{"formula": "NbO6SnSr2", "sg": "P4/mmm", "xc": "MACE-MPA-0 (machine-learned potential)", "isotropic shear modulus μ (Hill approximation) [GPa]": 72.08, "Hill-averaged Young's modulus [GPa]": 183.0, "single-crystal elastic constant C11 [GPa]": 227.8, "single-crystal elastic constant C12 [GPa]": 106.5, "single-crystal elastic constant C13 [GPa]": 65.20, "single-crystal elastic constant C33 [GPa]": 259.9}
{"formula": "ScAlO3", "sg": "R32", "case": "+2% biaxial strain in the (0001) plane", "xc": "PBE", "E(ε) − E(0) [meV atom⁻¹]": 10.09, "avg. in-plane stress (+ = tension) [GPa]": 7.940}
{"formula": "GeO8SiSn2", "sg": "P2/m", "case": "biaxially strained by -3% in the (001) plane, cell otherwise fixed", "xc": "PBEsol", "remark": "without LO-TO splitting", "ω_max(Γ) [1/cm]": 914}
{"formula": "ordered Cd0.5Zn0.5Te", "sg": "P-4m2", "case": "-0.8% strain applied along the [001] axis", "xc": "PBE", "lattice parameter a [Å]": 4.524, "cell length c [Å]": 6.388, "density [g/cm³]": 5.498, "mean nearest-neighbour (NN) spacing [Å]": 2.734, "d_min(Zn–first shell) [Å]": 2.697, "maximum distance from Zn to its first-shell neighbors [Å]": 2.697}
{"formula": "CrNb3S6", "sg": "P6_322", "case": "ISPIN = 1", "xc": "LDA", "density of electronic states g(E) within roughly 0.4 eV on either side of the Fermi level [states/eV per atom]": 0.518}
{"formula": "tetragonal O2Zr", "case": "(110) in-plane biaxial strain of -3%", "xc": "PBE", "E(ε) − E(0) [meV atom⁻¹]": 27.13, "avg. in-plane stress (+ = tension) [GPa]": -13.12}
{"formula": "GaAlNP", "sg": "P3m1", "case": "+1% uniaxial strain along [0001]", "xc": "PET-OMat-S (machine-learned potential)", "volume [Å3/atom]": 15.5}
{"formula": "ordered In0.8Al0.2Sb", "sg": "Imm2", "xc": "PET-OMAD-S (machine-learned potential)", "compression modulus [GPa]": 41}